Computed values

When an O atom (bonded to 2 In and 1 Ga; to 2 In and 2 Ga without the defect; 3.15 Å from the defect) at interstitial H (charge +1; as a hydroxyl; nearest metals Zn at 2.5 Å, Ga at 2.5 Å, Zn at 2.5 Å, Ga at 2.7 Å and Zn at 3.0 Å) in low-density a-InGaZnO4 (ρ = 5.53 g/cm³) is calculated with HSE06 on r2SCAN geometries (remark: such values missed their lab check; a learned potential made the glass), the quadrupole coupling C_Q of ¹⁷O is 4.00 MHz.

We ran HSE06 ΔSCF on r2SCAN geometries on a vacancy–Zr defect pair (V(O)–Zr(Si)) in alpha-quartz SiO2 (P3221) (charge +2, atom: Zr with 6 O at 1.89 to 2.64 Å, part of the defect) (remark: such values missed their lab check, which had only other elements; an unsure alignment) and found that its core-level Zr 3d binding-energy shift (relative to Zr on Si's site at charge 0) is 2.05 eV.

When interstitial C next to interstitial H in diamond cubic Si (Fd-3m) (charge -1) is calculated with DFT (r2SCAN) (remark: such values missed their lab check; one k-point can split like atoms by about 0.3 eV; the frozen core may make Si's shifts 10 to 20% too large), the initial-state Si 2p binding-energy shift from the perfect crystal (one atom 3.1 Å from the defect's centre) is -0.11 eV, the initial-state Si 2p binding-energy shift from the perfect crystal (one atom 3.3 Å from the defect's centre) is -0.25 eV, the initial-state Si 2p binding-energy shift from the perfect crystal (mean over 2 atoms 3.5 Å from the defect's centre) is -0.14 eV, the initial-state Si 2p binding-energy shift from the perfect crystal (one atom 3.6 Å from the defect's centre) is -0.15 eV, the initial-state Si 2p binding-energy shift from the perfect crystal (one atom 3.9 Å from the defect's centre, the 3rd highest in value of 3 sorts there) is -0.51 eV and the initial-state Si 2p binding-energy shift from the perfect crystal (one atom 3.9 Å from the defect's centre, the 2nd highest in value of 3 sorts there) is -0.36 eV.

When a Hf monovacancy (V(Hf)) in monoclinic HfO2 (P21/c) (charge -3, spin 1/2, about C1 symmetry, nucleus: Hf with 7 O at 2.03 to 2.28 Å, 2.05 Å from the atom with the most spin) is calculated with r2SCAN on HSE06 geometries (remark: this charge is never the stable one), the net spin on the atom (in its Voronoi cell) is -0.013 electrons.